First-principles data

wurtzite GaN, complex formed by an interstitial H atom and substitutional Li on the Ga site, charge +1, spin 1, about Cs symmetry, nucleus: Ga with 4 N at 1.91 to 1.99 Å and 1 Li at 2.59 Å, 1.99 Å from the atom with the most spin, mean of 2 alike / HSE06 hybrid DFT / nuclear quadrupole coupling constant (NQCC) of gallium-69: 25.0 MHz / η: 0.43 / spin density integrated over the atom's Voronoi cell: -0.002 electrons / net s-electron spin within the atom's projector augmented-wave sphere: -0.005 electrons / p contribution to the site's PAW-sphere spin magnetisation: -0.006 electrons / d contribution to the site's PAW-sphere spin magnetisation: 0.010 electrons
beta-Ga<sub>2</sub>O<sub>3</sub>, complex formed by substitutional Zr on the Ga site and substitutional Li on the Ga site, charge +1, spin 1, on the Ga site with 4 O at a mean 1.84 Å and the Ga site with 6 O at a mean 2.00 Å, about C1 symmetry, nucleus: Ga with 4 O at 1.81 to 1.89 Å, 3.54 Å from the atom with the most spin / PBEsol on HSE06 geometries (remark: the sign means little, as η is near 1) / nuclear quadrupole coupling constant (NQCC) of gallium-69: -20.2 MHz